{"compound": "Rb2CdO2", "space_group": "Pbcn", "system": "point defect O_i", "method": "DFT-r2SCAN", "Eb of one added O atom [eV]": 0.25, "partial atomic volume of a single added O atom [Å^3]": 12.7, "change in total cell magnetisation on addition of one oxygen atom [Bohr magnetons]": 0.00}
{"compound": "K6Mo2O9", "space_group": "Fm-3m", "system": "point defect O_i", "method": "DFT-r2SCAN", "Eb of one added O atom [eV]": 1.06, "partial atomic volume of a single added O atom [Å^3]": 7.3, "change in total cell magnetisation on addition of one oxygen atom [Bohr magnetons]": 0.00}
{"compound": "NbB", "space_group": "Pnma", "system": "interstitial O", "method": "DFT-r2SCAN", "remark": "sensitive to the k-mesh", "Eb of one added O atom [eV]": 0.02}